DFT results

Formula  Space group  Functional  Result
ScMoC2  P63/mmc  r2SCAN with the coupling to phonons  Sommerfeld coefficient γ in r2SCAN 26.97 mJ/(mol K²)
monoclinic Ba₃Ag₂Te₄  Cm  r2SCAN  electronic permittivity by r2SCAN 6.81